Simulation summary

Crystal, Space group, System, Theory, Remark, Average electron effective mass [m₀], lab value
YSb5O12, #166, -, DFT-PBEsol, -, 1.29, -
alpha-germanium(II) selenide, -, -, DFT (LDA), doubtful: it relaxed to a cell whose proportions differ from the given one's by over 8%, 0.17, -
GaB4N5, #160, -, DFT-PBEsol, -, 0.48, -
Pb2ZrTiO6, P4/mmm, on the lattice of Ba2ZrTiO6, DFT-r2SCAN, doubtful, 0.84, -
indium(II) selenide (InSe), -, "two-dimensional structure, +4% uniaxial strain along the shortest lattice vector", DFT-PBEsol, -, 0.33, -
ordered W0.25Mo0.75S2, #44, +3% isotropic strain within the (010) plane, r2SCAN+rVV10, -, 0.59, -
SnGeSi10, #8, -, GLLB-SC, -, 0.27, -
scandium orthotantalate (ScTaO4), #65, at the lattice parameters of AlTaO4, DFT-PBE, doubtful, 0.73, -
ordered Cd0.5Hg0.5ZrS3, #155, -0.8% isotropic strain within the (0001) plane, DFT (LDA), -, 0.38, -
α-quartz silicon(IV) oxide, #154, pressurized to 6 GPa, DFT-PBE, -, 0.48, "SiO2 (amorphous): electron mass 0.5 m_e (film, tunnelling effective mass, thermally grown thin oxide, Fowler-Nordheim tunnelling)"
In3Li5O4, #6, -, DFT-PBE, -, 0.68, -
Ba2CaTi3O9, #164, -, vdW-DF-C09, -, 0.55, -